Computed values

The (11-20) surface of Si2CGe (R3m) (5.0 Å film) was studied in PBEsol, where its surface formation energy equals 0.8 J/m2.
The (001) face of WMo (#47) (15.6 Å slab) was studied in PET-MAD-S 1.6 (machine-learned potential), where its surface formation energy equals 3.3 J/m2.
The (10-11) face of GeSb2Se2Te2 (#166) (10.6 Å slab) was studied in MACE-MPA-0 (machine-learned potential), where its surface formation energy equals 0.1 J/m2.
The (100) face of Ni2Cu5 (#12) (11.9 Å slab) was studied in PBE, where its surface formation energy equals 1.9 J/m2.
The (11-20) face of Rb2PtC2 (#164) (5.5 Å slab) was studied in PBE, where its surface formation energy equals 0.2 J/m2.
Within PW91, the (100) face of Co2NiSi6 (#71) (7.6 Å slab) (remark: doubtful: it includes the strain energy of another functional's geometry) is found to have a surface formation energy of 1.5 J/m2.
The (110) face of Zr4TaC5 (#139) (9.2 Å slab) was studied in SevenNet-l3i5 (machine-learned potential), where its surface formation energy equals 1.7 J/m2.
The (100) face of TiMo (#65) (9.5 Å slab) was studied in LDA (VWN) (remark: doubtful: it includes the strain energy of another functional's geometry), where its surface formation energy equals 2.9 J/m2.
Within PET-OMat-S+D3(BJ) (machine-learned potential), the (110) face of zinc blende GaSb (6.6 Å slab) is found to have a surface formation energy of 0.7 J/m2.
In the lab, the (110) surface of ZnTe (F-43m) shows a surface energy of 0.56 J/m² ((110) face, fracture energy, fracture experiments). Within bond-order (force field), the (110) face of zinc blende ZnTe (6.6 Å slab) is found to have a surface formation energy of 0.7 J/m2.
Within MACE-MPA-0 (machine-learned potential), the (11-20) face of BaAlSiH (#156) (8.6 Å slab) is found to have a surface formation energy of 0.8 J/m2.
Within PBE, the (10-10) face of MnCoS2 (#164) (8.5 Å slab) (remark: doubtful: it includes the strain energy of another functional's geometry) is found to have a surface formation energy of 0.6 J/m2.
Within LDA, the (100) surface of TiAl2 (Cmmm) (7.8 Å film) (remark: doubtful: it includes the strain energy of another functional's geometry) is found to have a surface formation energy of 2.0 J/m2.
Within EAM (force field), the (111) face of fcc Ru (19.8 Å slab) is found to have a surface formation energy of 2.7 J/m2.
The (100) face of IrGa3 (#136) (6.5 Å slab) was studied in PET-OMat-S (machine-learned potential), where its surface formation energy equals 1.4 J/m2.
The (11-20) face of GaAlO3 (#161) (4.9 Å slab) was studied in SevenNet-0+D3(BJ) (machine-learned potential), where its surface formation energy equals 1.8 J/m2.
Within PBEsol, the (10-10) face of delta′-NbN (#194) (7.7 Å slab) (remark: doubtful: it includes the strain energy of another functional's geometry) is found to have a surface formation energy of 2.5 J/m2.
In the lab, Bi (phase not stated) shows a mean surface energy of 0.5 J/m² (513 K). The (10-11) surface of rhombohedral Bi (R-3m) (18.9 Å film) was studied in PBE, where its surface formation energy equals 0.3 J/m2.
The (100) face of TiNiGe2 (#31) (5.8 Å slab) was studied in MACE-MPA-0 (machine-learned potential), where its surface formation energy equals 1.2 J/m2.
Experimentally, GaAs (zinc-blende, F-43m) has a surface energy of 0.86 J/m² ((110) face). Within PBE, the (10-10) face of WZ GaAs (10.4 Å slab) (remark: doubtful: it includes the strain energy of another functional's geometry) is found to have a surface formation energy of 0.5 J/m2.
The (010) surface of InAlN2 (Pmn21) (11.8 Å film) was studied in SevenNet-0 (machine-learned potential), where its surface formation energy equals 2.7 J/m2.
Within SevenNet-l3i5 (machine-learned potential), the (11-20) surface of MnCo (P-6m2) (7.3 Å film) is found to have a surface formation energy of 3.0 J/m2.
Within PBEsol, the (11-20) face of InAl4P5 (#160) (3.9 Å slab) is found to have a surface formation energy of 0.7 J/m2.
The (11-20) face of Al2NP (#156) (8.7 Å slab) was studied in PBEsol (remark: doubtful: it includes the strain energy of another functional's geometry), where its surface formation energy equals 0.4 J/m2.